Computed values

- Na3Eu3AlP4 [#186]: r²SCAN Eu 5d orbital occupancy per atom 1.5, Eu 4f orbital occupancy per atom 6.9, centre of gravity of the occupied Eu 4f states with respect to the Fermi energy -0.32 eV, Al 3p orbital occupancy per atom 1.8, P 3p orbital occupancy per atom 4.1, centre of gravity of the occupied P 3p states with respect to the Fermi energy -2.79 eV
- YbPt3Ga2 [#191]: r²SCAN Yb 5d orbital occupancy per atom 1.7, centre of gravity of the occupied Yb 5d states with respect to the Fermi energy -4.21 eV, Yb 4f orbital occupancy per atom 13.8, centre of gravity of the occupied Yb 4f states with respect to the Fermi energy -0.31 eV, Pt 5d orbital occupancy per atom 9.0, centre of gravity of the occupied Pt 5d states with respect to the Fermi energy -3.83 eV
- YCoSb2 [#129]: r²SCAN Sb 5p orbital occupancy per atom 3.5, centre of gravity of the occupied Sb 5p states with respect to the Fermi energy -3.44 eV
- Ag3Sc3TiTe8 [#166]: r2SCAN+rVV10 Ag 4d orbital occupancy per atom 9.9, centre of gravity of the occupied Ag 4d states with respect to the Fermi energy -4.26 eV, Sc 3d orbital occupancy per atom 1.7, centre of gravity of the occupied Sc 3d states with respect to the Fermi energy -2.67 eV, Ti 3d orbital occupancy per atom 2.6, centre of gravity of the occupied Ti 3d states with respect to the Fermi energy -2.62 eV
- Ba3YScS6 [#167]: r2SCAN+rVV10 Ba 5p orbital occupancy per atom 6.0, occupied Ba 5p band centre relative to the VBM -11.75 eV, Y 4d orbital occupancy per atom 1.8, Sc 3d orbital occupancy per atom 1.7, S 3p orbital occupancy per atom 5.1, occupied S 3p band centre relative to the VBM -1.47 eV
- C15H9BrCl2O [P21]: r2SCAN+rVV10 C 2p orbital occupancy per atom 2.7, occupied C 2p band centre relative to the VBM -4.85 eV, H 1s orbital occupancy per atom 0.7, occupied H 1s band centre relative to the VBM -5.83 eV, O 2p orbital occupancy per atom 4.6, occupied O 2p band centre relative to the VBM -3.18 eV
- Sr2Pd5Cu2Bi [#127]: r²SCAN Pd 4d orbital occupancy per atom 9.5, centre of gravity of the occupied Pd 4d states with respect to the Fermi energy -2.66 eV, Cu 3d orbital occupancy per atom 9.8, centre of gravity of the occupied Cu 3d states with respect to the Fermi energy -2.63 eV, Bi 6s orbital occupancy per atom 1.8, centre of gravity of the occupied Bi 6s states with respect to the Fermi energy -11.10 eV
- CuAu3Zn2 [#65]: r²SCAN Cu 3d orbital occupancy per atom 9.8, centre of gravity of the occupied Cu 3d states with respect to the Fermi energy -2.56 eV, Au 5d orbital occupancy per atom 9.8, centre of gravity of the occupied Au 5d states with respect to the Fermi energy -5.03 eV, Zn 3d orbital occupancy per atom 10, centre of gravity of the occupied Zn 3d states with respect to the Fermi energy -7.87 eV
- Rb2KNaPb4 [#63]: r²SCAN Rb 4p orbital occupancy per atom 6.0, occupied Rb 4p band centre relative to the VBM -12.96 eV, K 3p orbital occupancy per atom 6.0, occupied K 3p band centre relative to the VBM -15.87 eV, Pb 6s orbital occupancy per atom 1.7, occupied Pb 6s band centre relative to the VBM -8.09 eV
- Y3Pd7Ge4 [#12]: r²SCAN Ge 4p orbital occupancy per atom 3.0, centre of gravity of the occupied Ge 4p states with respect to the Fermi energy -3.37 eV
- HfVB3 [#63]: r²SCAN Hf 5d orbital occupancy per atom 3.1, centre of gravity of the occupied Hf 5d states with respect to the Fermi energy -4.28 eV, V 3d orbital occupancy per atom 3.8, centre of gravity of the occupied V 3d states with respect to the Fermi energy -2.29 eV, B 2p orbital occupancy per atom 2.5, centre of gravity of the occupied B 2p states with respect to the Fermi energy -4.81 eV
- Cs4La3PuTe8 [R-3m]: r2SCAN+rVV10 Pu 5f orbital occupancy per atom 5.3, occupied Pu 5f band centre relative to the VBM -0.63 eV, Te 5s orbital occupancy per atom 1.7, occupied Te 5s band centre relative to the VBM -10.09 eV, Te 5p orbital occupancy per atom 4.8, occupied Te 5p band centre relative to the VBM -1.56 eV
- Pt2Zn2Ga [#164]: r²SCAN Pt 5d orbital occupancy per atom 9.2, centre of gravity of the occupied Pt 5d states with respect to the Fermi energy -3.58 eV, Zn 3d orbital occupancy per atom 10, centre of gravity of the occupied Zn 3d states with respect to the Fermi energy -7.18 eV, Ga 4s orbital occupancy per atom 1.3, centre of gravity of the occupied Ga 4s states with respect to the Fermi energy -7.11 eV
- LaIn5Al [#123]: r²SCAN In 5p orbital occupancy per atom 1.8, centre of gravity of the occupied In 5p states with respect to the Fermi energy -3.03 eV, Al 3p orbital occupancy per atom 2.1, centre of gravity of the occupied Al 3p states with respect to the Fermi energy -4.15 eV
- CaAuZnAl2 [#44]: r²SCAN Au 5d orbital occupancy per atom 9.7, centre of gravity of the occupied Au 5d states with respect to the Fermi energy -5.30 eV, Zn 3d orbital occupancy per atom 10, centre of gravity of the occupied Zn 3d states with respect to the Fermi energy -7.47 eV, Al 3p orbital occupancy per atom 2.8, centre of gravity of the occupied Al 3p states with respect to the Fermi energy -2.88 eV
- LaAu2InAl [#129]: r²SCAN In 5s orbital occupancy per atom 1.2, centre of gravity of the occupied In 5s states with respect to the Fermi energy -5.68 eV, In 5p orbital occupancy per atom 2.2, centre of gravity of the occupied In 5p states with respect to the Fermi energy -2.96 eV, Al 3p orbital occupancy per atom 2.4, centre of gravity of the occupied Al 3p states with respect to the Fermi energy -2.97 eV
- Ba2NdSbO6 [#225]: r²SCAN Sb 5p orbital occupancy per atom 1.1, occupied Sb 5p band centre relative to the VBM -3.84 eV, O 2p orbital occupancy per atom 5.1, occupied O 2p band centre relative to the VBM -1.57 eV
- CsHoMnCl6 [#149]: r2SCAN+U+rVV10 Cs 5p orbital occupancy per atom 6.0, occupied Cs 5p band centre relative to the VBM -6.52 eV, Ho 5d orbital occupancy per atom 1.7, Mn 3d orbital occupancy per atom 5.2, occupied Mn 3d band centre relative to the VBM -2.53 eV, Cl 3p orbital occupancy per atom 5.6
- LiUGeO5 [#15]: r2SCAN+U U 6d orbital occupancy per atom 1.5, occupied U 6d band centre relative to the VBM -3.96 eV, U 5f orbital occupancy per atom 2.5, occupied U 5f band centre relative to the VBM -1.51 eV, Ge 4s orbital occupancy per atom 0.6, occupied Ge 4s band centre relative to the VBM -7.94 eV
- Ba3Pd4Ga4 [I-43m]: r²SCAN Ba 5p orbital occupancy per atom 5.9, centre of gravity of the occupied Ba 5p states with respect to the Fermi energy -13.88 eV, Pd 4d orbital occupancy per atom 9.3, centre of gravity of the occupied Pd 4d states with respect to the Fermi energy -3.24 eV, Ga 4s orbital occupancy per atom 1.5, centre of gravity of the occupied Ga 4s states with respect to the Fermi energy -6.17 eV
- SrCo(SO4)2 [#148]: r2SCAN+U Co 3d orbital occupancy per atom 7.2, occupied Co 3d band centre relative to the VBM -2.16 eV, S 3p orbital occupancy per atom 1.2, occupied S 3p band centre relative to the VBM -6.73 eV, O 2p orbital occupancy per atom 4.9, occupied O 2p band centre relative to the VBM -3.49 eV
- Nb6RuPt [#200]: r²SCAN Nb 4d orbital occupancy per atom 4.2, centre of gravity of the occupied Nb 4d states with respect to the Fermi energy -2.25 eV, Ru 4d orbital occupancy per atom 7.2, centre of gravity of the occupied Ru 4d states with respect to the Fermi energy -2.69 eV, Pt 5d orbital occupancy per atom 8.7, centre of gravity of the occupied Pt 5d states with respect to the Fermi energy -4.41 eV
- Sc3Ru [#63]: r²SCAN Sc 3d orbital occupancy per atom 1.8, centre of gravity of the occupied Sc 3d states with respect to the Fermi energy -1.61 eV, Ru 4d orbital occupancy per atom 7.6, centre of gravity of the occupied Ru 4d states with respect to the Fermi energy -2.38 eV
- La2Si4CN6 [#62]: r²SCAN C 2p orbital occupancy per atom 3.8, occupied C 2p band centre relative to the VBM -3.06 eV, N 2p orbital occupancy per atom 4.3, occupied N 2p band centre relative to the VBM -2.73 eV